Calculated properties

zinc-blende CdTe in F-43m, interstitial H, net spin 1 μB at charge 0 and 0 μB at charge -1 by DD-r2SCAN (remark: one charge is never the lowest (negative U); one vibration describes it poorly; from an extrapolated curve; such values missed their lab check) -> Huang–Rhys S of the final charge state -1 after a vertical transition at the geometry of charge state 0 110
cubic BN, interstitial boron, total spin moment of 0 μB in the +3 charge state and 1 μB in the +2 charge state by DD-r2SCAN (remark: one charge is never the lowest (negative U); one vibration describes it poorly; such values missed their lab check) -> Huang–Rhys S of the final charge state +3 after a vertical transition at the geometry of charge state +2 22, ħΩ (charge +3, +3/+2 configuration coordinate) 99 meV, ħΩ (charge +2, +3/+2 configuration coordinate) 78 meV, PL FWHM (0 K, hole capture, initial charge +2) 0.59 eV
cubic GaAs, silicon-vacancy pair (Si_As–V_As), total spin moment of 1 μB in the +1 charge state and 0 μB in the 0 charge state by r2SCAN (remark: one charge is never the lowest (negative U); one vibration describes it poorly; one charge would lose its carrier to a band; from an extrapolated curve; such values missed their lab check) -> Huang–Rhys S of the final charge state +1 after a vertical transition at the geometry of charge state 0 65
wurtzite AlN, carbon substitutional on aluminum, total spin moment of 0 μB in the +1 charge state and 1 μB in the 0 charge state by HSE06 (remark: one vibration describes it poorly; such values missed their lab check) -> Huang–Rhys S of the final charge state +1 after a vertical transition at the geometry of charge state 0 18, ħΩ (charge +1, +1/0 configuration coordinate) 77 meV, ħΩ (charge 0, +1/0 configuration coordinate) 40 meV, PL FWHM (0 K, hole capture, initial charge 0) 0.46 eV
wurtzite GaN in P6₃mc, arsenic-fluorine pair (As_N–F_N), spin magnetic moments of 0 and 1 μB in charge states +2 and +1, respectively, metastable in charge state +2 by HISS (remark: one charge is never the lowest (negative U); one vibration describes it poorly; from an extrapolated curve; such values missed their lab check) -> Huang–Rhys S of the final charge state +1 after a vertical transition at the geometry of charge state +2 49
low quartz (SiO₂), vacancy-hydrogen pair (V_Si–Hᵢ), spin magnetic moments of 1 and 0 μB in charge states 0 and -1, respectively, metastable in charge state -1 by DD-r2SCAN (remark: one vibration describes it poorly; such values missed their lab check) -> Huang–Rhys S of the final charge state 0 after a vertical transition at the geometry of charge state -1 59, ħΩ (charge 0, 0/-1 configuration coordinate) 36 meV, Huang–Rhys S of the final charge state -1 after a vertical transition at the geometry of charge state 0 45, ħΩ (charge -1, 0/-1 configuration coordinate) 48 meV, PL FWHM (0 K, hole capture, initial charge -1) 0.62 eV